| Crystal | Space group | Theory | Density [g/cm3] | Average nearest-neighbor distance [Å] | Cell length a [Å] | Unit-cell parameter b [Å] | c-axis length [Å] | Conventional unit cell angle β [°] |
|---|---|---|---|---|---|---|---|---|
| Ga2Al3Se8 | C2/m | DFT-r2SCAN | 4.939 | 2.451 | 12.52 | 7.540 | 6.495 | 110.8 |